compound	method	remark	result
gas-phase reaction RuF5 + H2 → RuHF4 + HF	transition-state theory on PBE0-D3(BJ)	not checked against measurements; oxidative addition wasn't searched	common logarithm of the pseudo-unimolecular rate constant in s⁻¹ at 200 °C with the co-reactant at 100 Pa -0.3; common logarithm of the pseudo-unimolecular rate constant in s⁻¹ at 300 °C with the co-reactant at 100 Pa 0.4; common logarithm of the pseudo-unimolecular rate constant in s⁻¹ at 400 °C with the co-reactant at 100 Pa 0.9
gas-phase reaction HfH4 + H2S → HfH3(SH) + H2	transition-state theory on ωB97M(2)//PBE0-D3(BJ)	not checked against measurements; the reactants first form a complex; the barrier from the reactants' complex may be much higher	common logarithm of the pseudo-unimolecular rate constant in s⁻¹ at 200 °C with the co-reactant at 100 Pa 6.8; common logarithm of the pseudo-unimolecular rate constant in s⁻¹ at 300 °C with the co-reactant at 100 Pa 6.4; common logarithm of the pseudo-unimolecular rate constant in s⁻¹ at 400 °C with the co-reactant at 100 Pa 6.1
gas-phase reaction Pt(MeCp)Me3 + NH3 → Pt(MeCp)Me2(NH2) + CH4	transition-state theory on r2SCAN-D4//PBE0-D3(BJ)	not checked against measurements; the barrier from the reactants' complex may be much higher	common logarithm of the pseudo-unimolecular rate constant in s⁻¹ at 200 °C with the co-reactant at 100 Pa -16.6; common logarithm of the pseudo-unimolecular rate constant in s⁻¹ at 300 °C with the co-reactant at 100 Pa -13.3; common logarithm of the pseudo-unimolecular rate constant in s⁻¹ at 400 °C with the co-reactant at 100 Pa -10.9
gas-phase reaction TiCl4 + H2 → TiHCl3 + HCl	transition-state theory on ωB97M-V//PBE0-D3(BJ)	not checked against measurements	common logarithm of the pseudo-unimolecular rate constant in s⁻¹ at 200 °C with the co-reactant at 100 Pa -13.3; common logarithm of the pseudo-unimolecular rate constant in s⁻¹ at 300 °C with the co-reactant at 100 Pa -10.1; common logarithm of the pseudo-unimolecular rate constant in s⁻¹ at 400 °C with the co-reactant at 100 Pa -7.8
the gas-phase reaction B(OMe)3 + HF → BF(OMe)2 + MeOH	transition-state theory on CCSD(T)//PBE0-D3(BJ)	not checked against measurements; the barrier from the reactants' complex may be much higher	common logarithm of the pseudo-unimolecular rate constant in s⁻¹ at 200 °C with the co-reactant at 100 Pa -5.6; common logarithm of the pseudo-unimolecular rate constant in s⁻¹ at 300 °C with the co-reactant at 100 Pa -4.0; common logarithm of the pseudo-unimolecular rate constant in s⁻¹ at 400 °C with the co-reactant at 100 Pa -3.0
gas-phase reaction MgEt2 + H2O → MgEt(OH) + C2H6	transition-state theory on PBE0-D3(BJ)	not checked against measurements; the reactants first form a complex; the barrier from the reactants' complex may be much higher	common logarithm of the pseudo-unimolecular rate constant in s⁻¹ at 300 °C with the co-reactant at 100 Pa 6.6; common logarithm of the pseudo-unimolecular rate constant in s⁻¹ at 400 °C with the co-reactant at 100 Pa 6.1
the gas-phase reaction SiMe3(OEt) + H2O → SiMe2(OH)(OEt) + CH4	transition-state theory on CCSD(T)//PBE0-D3(BJ)	not checked against measurements; the barrier from the reactants' complex may be much higher	common logarithm of the pseudo-unimolecular rate constant in s⁻¹ at 200 °C with the co-reactant at 100 Pa -18.9; common logarithm of the pseudo-unimolecular rate constant in s⁻¹ at 300 °C with the co-reactant at 100 Pa -15.2; common logarithm of the pseudo-unimolecular rate constant in s⁻¹ at 400 °C with the co-reactant at 100 Pa -12.6
gas-phase reaction Se(OiPr)2 + NH3 → Se(NH2)(OiPr) + iPrOH	transition-state theory on PBE0-D3(BJ)//ωB97M-V	not checked against measurements; the barrier from the reactants' complex may be much higher	common logarithm of the pseudo-unimolecular rate constant in s⁻¹ at 200 °C with the co-reactant at 100 Pa -11.9; common logarithm of the pseudo-unimolecular rate constant in s⁻¹ at 300 °C with the co-reactant at 100 Pa -9.4; common logarithm of the pseudo-unimolecular rate constant in s⁻¹ at 400 °C with the co-reactant at 100 Pa -7.7
gas-phase reaction VEt4 + H2O → VEt3(OH) + C2H6	transition-state theory on ωB97M-V//PBE0-D3(BJ)	not checked against measurements; the barrier from the reactants' complex may be much higher	common logarithm of the pseudo-unimolecular rate constant in s⁻¹ at 200 °C with the co-reactant at 100 Pa -2.4; common logarithm of the pseudo-unimolecular rate constant in s⁻¹ at 300 °C with the co-reactant at 100 Pa -1.6; common logarithm of the pseudo-unimolecular rate constant in s⁻¹ at 400 °C with the co-reactant at 100 Pa -1.1
the gas-phase reaction GaEt3 + HF → GaEt2F + C2H6	transition-state theory on ωB97M-V//PBE0-D3(BJ)	not checked against measurements; the barrier from the reactants' complex may be much higher	common logarithm of the pseudo-unimolecular rate constant in s⁻¹ at 200 °C with the co-reactant at 100 Pa 1.5; common logarithm of the pseudo-unimolecular rate constant in s⁻¹ at 300 °C with the co-reactant at 100 Pa 1.8; common logarithm of the pseudo-unimolecular rate constant in s⁻¹ at 400 °C with the co-reactant at 100 Pa 2.0
gas-phase reaction SrCp2 + NH3 → SrCp(NH2) + CpH	transition-state theory on CCSD(T)//ωB97M-V	not checked against measurements; the saddle lies below the separated products; the barrier from the reactants' complex may be much higher	common logarithm of the pseudo-unimolecular rate constant in s⁻¹ at 200 °C with the co-reactant at 100 Pa -8.9; common logarithm of the pseudo-unimolecular rate constant in s⁻¹ at 300 °C with the co-reactant at 100 Pa -5.9; common logarithm of the pseudo-unimolecular rate constant in s⁻¹ at 400 °C with the co-reactant at 100 Pa -4.2
gas-phase reaction InMe3 + H2O → InMe2(OH) + CH4	transition-state theory on ωB97M(2)//PBE0-D3(BJ)	not checked against measurements; the barrier from the reactants' complex may be much higher	common logarithm of the pseudo-unimolecular rate constant in s⁻¹ at 200 °C with the co-reactant at 100 Pa -2.0; common logarithm of the pseudo-unimolecular rate constant in s⁻¹ at 300 °C with the co-reactant at 100 Pa -1.1; common logarithm of the pseudo-unimolecular rate constant in s⁻¹ at 400 °C with the co-reactant at 100 Pa -0.5
gas-phase reaction Zr(NMe2)4 + HF → ZrF(NMe2)3 + HNMe2	transition-state theory on ωB97M(2)//PBE0-D3(BJ)	not checked against measurements; the reactants first form a complex; the barrier from the reactants' complex may be much higher	common logarithm of the pseudo-unimolecular rate constant in s⁻¹ at 300 °C with the co-reactant at 100 Pa 6.6; common logarithm of the pseudo-unimolecular rate constant in s⁻¹ at 400 °C with the co-reactant at 100 Pa 6.0
gas-phase reaction Si2H6 + NH3 → SiH2(SiH3)(NH2) + H2	transition-state theory on r2SCAN-D4//PBE0-D3(BJ)	not checked against measurements; the barrier from the reactants' complex may be much higher	common logarithm of the pseudo-unimolecular rate constant in s⁻¹ at 200 °C with the co-reactant at 100 Pa -13.2; common logarithm of the pseudo-unimolecular rate constant in s⁻¹ at 300 °C with the co-reactant at 100 Pa -10.3; common logarithm of the pseudo-unimolecular rate constant in s⁻¹ at 400 °C with the co-reactant at 100 Pa -8.3
the gas-phase reaction IrCl3 + NH3 → IrCl2(NH2) + HCl	transition-state theory on PBE0-D3(BJ)	not checked against measurements; the products need a change of spin; the barrier from the reactants' complex may be much higher	common logarithm of the pseudo-unimolecular rate constant in s⁻¹ at 200 °C with the co-reactant at 100 Pa 2.1; common logarithm of the pseudo-unimolecular rate constant in s⁻¹ at 300 °C with the co-reactant at 100 Pa 2.3; common logarithm of the pseudo-unimolecular rate constant in s⁻¹ at 400 °C with the co-reactant at 100 Pa 2.4
gas-phase reaction Ir(allyl)(C2H4)2 + NH3 → Ir(NH2)(C2H4)2 + propene	transition-state theory on CCSD(T)//PBE0-D3(BJ)	not checked against measurements; the barrier from the reactants' complex may be much higher	common logarithm of the pseudo-unimolecular rate constant in s⁻¹ at 200 °C with the co-reactant at 100 Pa -11.9; common logarithm of the pseudo-unimolecular rate constant in s⁻¹ at 300 °C with the co-reactant at 100 Pa -9.5; common logarithm of the pseudo-unimolecular rate constant in s⁻¹ at 400 °C with the co-reactant at 100 Pa -7.8